At the r²SCAN+rVV10 level, BF3 over fluorinated m-HfO2(001) (7.6 F_br per nm²) (coverage 0.95 per nm², intact) (remark: one of several forms of this termination; the surface is metastable, as it has a lower form) shows a d_min(F_ads-Hf_surf) of 2.22 Å, a d_min(B_ads-O_surf) of 1.47 Å and a largest adsorption-induced change in B-F bond length of 0.161 Å.